Computed values

Ca2MnSnO6 [P21/c] was studied in r²SCAN+U, where its bulk modulus equals 178 GPa.

ScRh3Ge2 [P63/mmc, hexagonal] was studied in r2SCAN meta-GGA, where its bulk modulus equals 178 GPa.

In2GeS [Cmcm, orthorhombic] was studied in r²SCAN+rVV10, where its bulk modulus equals 44 GPa.

Within DFT (PBEsol), NbCrGe [P-62m, hexagonal] is found to have a bulk modulus of 215 GPa.

LuOs2Al10 [Cmcm, orthorhombic] was studied in r2SCAN meta-GGA, where its bulk modulus equals 132 GPa.

Within r²SCAN+U, MnCr2O8 [Pnnm, orthorhombic] is found to have a bulk modulus of 38 GPa.

Mg3Rh4B2 [Cmmm] was studied in r2SCAN meta-GGA, where its bulk modulus equals 137 GPa.

Ni2Mn3O8 [Pmn21] was studied in r²SCAN+U, where its bulk modulus equals 170 GPa.

Within r2SCAN meta-GGA, TlCuThSe3 [Cmcm] is found to have a bulk modulus of 34 GPa.

BaAu2SiS4 [I222] was studied in r²SCAN+rVV10, where its bulk modulus equals 39 GPa.

Li2YSi2 [I4/mmm, tetragonal] was studied in r²SCAN+rVV10, where its bulk modulus equals 59 GPa.

Mg3GeO5 [P63mc, hexagonal] was studied in r2SCAN meta-GGA, where its bulk modulus equals 123 GPa.

Within DFT (PBEsol), YRh2Si [P63/mmc, hexagonal] is found to have a bulk modulus of 174 GPa.

Ti2Be2Ga [Cmmm, orthorhombic] was studied in r2SCAN meta-GGA, where its bulk modulus equals 131 GPa.

YSc2Rh [Pnma] was studied in DFT (PBEsol), where its bulk modulus equals 73 GPa.

Within r2SCAN meta-GGA, Mn5Ge [Cmmm, orthorhombic] is found to have a bulk modulus of 72 GPa.

KSrVO4 [P212121] was studied in r²SCAN+rVV10, where its bulk modulus equals 67 GPa.

BaIn2Te2S2 [Cccm] was studied in r2SCAN meta-GGA, where its bulk modulus equals 26 GPa.

ReAlGe [I4mm] was studied in r²SCAN+rVV10, where its bulk modulus equals 211 GPa.

Within r²SCAN+rVV10, Cs3AuO [P63/mmc, hexagonal] is found to have a bulk modulus of 14 GPa.

Within r2SCAN meta-GGA, Hf4CoGa [F-43m, cubic] is found to have a bulk modulus of 125 GPa.

In3Te2S2 [C2/m, monoclinic] was studied in r²SCAN+rVV10, where its bulk modulus equals 49 GPa.

Within r2SCAN meta-GGA, Sc2SeS2 [Fddd, orthorhombic] is found to have a bulk modulus of 59 GPa.

Within r2SCAN meta-GGA, Sc2Cu17 [R-3m, rhombohedral] is found to have a bulk modulus of 141 GPa.